hexagonal MgTiBeB₆ (No. 183)
functional: DFT (PBE)
magnetization M: 0.00 μB per atom

KNbWO6 (Ima2)
functional: r2SCAN+rVV10
magnetization M: 0.00 μB per atom

trigonal KCu₃S₂ (No. 164)
functional: DFT (PBE)
magnetization M: 0.00 μB per atom

orthorhombic LiAcSiO₄ (No. 60)
functional: HSE06 hybrid DFT
magnetization M: 0.00 μB per atom

orthorhombic Ba₂ZnAs₂ (No. 72)
functional: HSE06 hybrid DFT
magnetization M: 0.00 μB per atom

kononovite (NaMg(SO₄)F)
functional: HSE06 hybrid DFT
magnetization M: 0.00 μB per atom

C15 ZrFe₂
functional: r2SCAN meta-GGA
magnetization M: 1.19 μB per atom
measured: saturation moment per atom 1.07 μB (C15)

Ca3Al2P4 (C2/c)
functional: r2SCAN meta-GGA
magnetization M: 0.00 μB per atom

tetragonal RbMgBi (No. 129)
functional: r2SCAN+rVV10
magnetization M: 0.00 μB per atom

monoclinic OsS₂Br₆ (No. 15)
functional: r2SCAN+rVV10
magnetization M: 0.00 μB per atom

rhombohedral Ba(CN)₂ (No. 166)
functional: r2SCAN meta-GGA
magnetization M: 0.00 μB per atom

BaSrCe2O6 (Pmn21)
functional: r2SCAN meta-GGA
magnetization M: 0.00 μB per atom

monoclinic CoMn₂ReO₆ (No. 14)
functional: r2SCAN+U
magnetization M: 0.00 μB per atom

LiLuSn2N4 (P2/m)
functional: r2SCAN meta-GGA
magnetization M: 0.00 μB per atom

trigonal Y₂PtI₂ (No. 164)
functional: r2SCAN+rVV10
magnetization M: 0.00 μB per atom

orthorhombic LuOs₂B₂ (No. 70)
functional: r2SCAN meta-GGA
magnetization M: 0.00 μB per atom

rhombohedral RbBiF₆ (No. 166)
functional: DFT (PBE)
magnetization M: 0.00 μB per atom

tetragonal CrRe₂O₆ (No. 136)
functional: DFT (PBE)
magnetization M: 0.00 μB per atom

orthorhombic ordered CsTe₀.₅Se₀.₅ (No. 44)
functional: r2SCAN+rVV10
magnetization M: 0.00 μB per atom

rhombohedral Mg₂CdWO₆ (No. 146)
functional: r2SCAN meta-GGA
magnetization M: 0.00 μB per atom

tetragonal NiPt₃S₄ (No. 84)
functional: r2SCAN meta-GGA
magnetization M: 0.00 μB per atom

PdPtBr4 (R3m)
functional: HSE06+D3
magnetization M: 0.00 μB per atom

hexagonal NaBaSb (No. 189)
functional: r2SCAN+rVV10
magnetization M: 0.00 μB per atom

AgLuTe2 (R-3m)
functional: HSE06 hybrid DFT
magnetization M: 0.00 μB per atom

KCaMnO4 (Cmcm)
functional: r2SCAN+U
remark: the magnetic order is undecided
magnetization M: 0.00 μB per atom

cubic Ti₃AuN (No. 221)
functional: DFT (PBEsol)
remark: the magnetic order is undecided
magnetization M: 0.10 μB per atom

KNbO3 (Amm2)
functional: r2SCAN meta-GGA
magnetization M: 0.00 μB per atom

tetragonal ordered DyOBr₀.₅Cl₀.₅ (No. 129)
functional: DFT (PBE)
remark: 4f moments left out
magnetization M: 0.00 μB per atom

hexagonal EuH₂B₂O₃ (No. 185)
functional: r2SCAN meta-GGA
magnetization M: 0.88 μB per atom

tetragonal ZnInAlTe₄ (No. 82)
functional: HSE06 hybrid DFT
magnetization M: 0.00 μB per atom

half-Heusler LiAuSb
functional: r2SCAN meta-GGA
magnetization M: 0.00 μB per atom

orthorhombic LiSc₂GeSi (No. 65)
functional: DFT (PBE)
magnetization M: 0.00 μB per atom